Task: estimate the r²SCAN+rVV10 result for CuNiFeKrS4 in P21/c.
Answer: mass per unit volume 3.81 g/cc, ΔE vs. competing phases 86 meV/atom, E_coh 3.65 eV atom⁻¹ and total DOS at the Fermi energy 0.27 per eV per atom